{"compound": "Ta4ZnSiC2", "space_group": "P-6m2", "method": "DFT (r2SCAN)", "total DOS at the Fermi energy calculated with SOC [per eV per atom]": 0.32, "spin-orbit-corrected cohesive energy E_coh [eV/atom]": 6.92}
{"compound": "ScFeOs", "space_group": "Imma", "method": "DFT (r2SCAN)", "total DOS at the Fermi energy calculated with SOC [per eV per atom]": 0.48, "spin-orbit-corrected cohesive energy E_coh [eV/atom]": 5.84}